First-principles data

Na2YInO4 (#10) by r2SCAN → 4d orbital population per Y atom (occupied states) 1.2, occupied Y 4d band center relative to the valence band maximum -1.92 eV, 5s orbital population per In atom (occupied states) 0.6, occupied In 5s band center relative to the valence band maximum -4.49 eV, 5p orbital population per In atom (occupied states) 0.7, occupied In 5p band center relative to the valence band maximum -2.29 eV
Pd8AlBi2 (#12) by r2SCAN → 4d orbital population per Pd atom (occupied states) 9.4, DOS-weighted average of E − EF over occupied Pd 4d states -2.71 eV, 3p orbital population per Al atom (occupied states) 2.0, DOS-weighted average of E − EF over occupied Al 3p states -3.65 eV, 6s orbital population per Bi atom (occupied states) 1.7, DOS-weighted average of E − EF over occupied Bi 6s states -11.25 eV
Rb3BiCl6 (#14) by r2SCAN+rVV10 → 4p orbital population per Rb atom (occupied states) 6.0, occupied Rb 4p band center relative to the valence band maximum -8.84 eV, 6s orbital population per Bi atom (occupied states) 2.0, occupied Bi 6s band center relative to the valence band maximum -8.56 eV, 6p orbital population per Bi atom (occupied states) 1.8, 3p orbital population per Cl atom (occupied states) 5.6
Ba7In4 (P-6m2) by r2SCAN → 5p orbital population per Ba atom (occupied states) 6.0, DOS-weighted average of E − EF over occupied Ba 5p states -14.37 eV, 5s orbital population per In atom (occupied states) 1.5, DOS-weighted average of E − EF over occupied In 5s states -4.81 eV, 5p orbital population per In atom (occupied states) 3.2, DOS-weighted average of E − EF over occupied In 5p states -0.93 eV
Sc2In3Al (#65) by r2SCAN → 3d orbital population per Sc atom (occupied states) 2.0, DOS-weighted average of E − EF over occupied Sc 3d states -1.56 eV, 5s orbital population per In atom (occupied states) 1.1, DOS-weighted average of E − EF over occupied In 5s states -5.82 eV, 5p orbital population per In atom (occupied states) 2.3, DOS-weighted average of E − EF over occupied In 5p states -3.06 eV
Hf3NiIr2ZnGa2 (#38) by r2SCAN → 5d orbital population per Hf atom (occupied states) 3.1, DOS-weighted average of E − EF over occupied Hf 5d states -2.85 eV, 3d orbital population per Ni atom (occupied states) 8.9, DOS-weighted average of E − EF over occupied Ni 3d states -1.96 eV, 5d orbital population per Ir atom (occupied states) 8.0, DOS-weighted average of E − EF over occupied Ir 5d states -3.31 eV
BaLaCuO2(BO3) (#100) by r2SCAN → 3d orbital population per Cu atom (occupied states) 9.3, occupied Cu 3d band center relative to the valence band maximum -2.38 eV, 2p orbital population per B atom (occupied states) 1.0, occupied B 2p band center relative to the valence band maximum -4.99 eV, 2p orbital population per O atom (occupied states) 5.0, occupied O 2p band center relative to the valence band maximum -3.09 eV
Ba3InP (#12) by r2SCAN+rVV10 → 3p orbital population per P atom (occupied states) 5.0, DOS-weighted average of E − EF over occupied P 3p states -1.82 eV
C6H6LaNO8S (#2) by r2SCAN+rVV10 → 3p orbital population per S atom (occupied states) 1.2, occupied S 3p band center relative to the valence band maximum -6.48 eV
LaRhPt (#74) by r2SCAN → 5d orbital population per La atom (occupied states) 2.2, DOS-weighted average of E − EF over occupied La 5d states -3.07 eV, 4f orbital population per La atom (occupied states) 0.2, DOS-weighted average of E − EF over occupied La 4f states -2.24 eV, 4d orbital population per Rh atom (occupied states) 8.3, DOS-weighted average of E − EF over occupied Rh 4d states -2.38 eV
Rb3KSb2O5 (#8) by r2SCAN → 4p orbital population per Rb atom (occupied states) 6.0, occupied Rb 4p band center relative to the valence band maximum -9.89 eV, 3p orbital population per K atom (occupied states) 6.0, occupied K 3p band center relative to the valence band maximum -12.61 eV, 5s orbital population per Sb atom (occupied states) 1.3, occupied Sb 5s band center relative to the valence band maximum -6.21 eV
K3TcO5 (P3121) by r2SCAN → 3p orbital population per K atom (occupied states) 6.0, occupied K 3p band center relative to the valence band maximum -11.72 eV, 4d orbital population per Tc atom (occupied states) 4.2, occupied Tc 4d band center relative to the valence band maximum -4.58 eV, 2p orbital population per O atom (occupied states) 4.9, occupied O 2p band center relative to the valence band maximum -1.85 eV